DFT results

compound; space group; case; method; V/N [Å3/atom]
Hf1 Nb1 O8 Ti2; Pmmm; at 4 GPa; MACE-MPA-0 (machine-learned potential); 11.4
Cd3 Ge1 O4; Cm; -; rev-vdW-DF2; 14.0